First-principles data

When a 2-atom indium nucleus on clean θ-TaN(0001) (Ta-terminated) (minimum-energy configuration found, non-reacted with the surface) is calculated with r2SCAN+rVV10 (remark: this method missed its lab check; the program warned about an electronic state; the slab's magnetism may be an artefact), the binding energy per atom relative to isolated adatoms (positive = bound) is 0.06 eV, the energy required to detach a single atom from the cluster onto the bare surface as an isolated adatom is 0.13 eV and the per-atom atomisation energy of the adsorbed cluster into gas-phase atoms, leaving the clean slab is 3.54 eV.